DFT results

PBEsol gives ZnCo2Ge (Fm-3m) (on the lattice of MnCo2Ge) a net magnetic moment μ of 0.00 μ_B/atom.
r2SCAN gives NbFeBa2O6 (No. 38) (spins ferromagnetic) a net magnetic moment μ of 0.47 μ_B/atom.
AM05 gives CoFeB2 (No. 119) a net magnetic moment μ of 0.41 μ_B/atom.
PBE predicts that C14 Laves phase NbFe2 (P63/mmc) (+0.75% shear strain between [0001] and [1-100]) has a net magnetic moment μ of 0.74 μ_B/atom.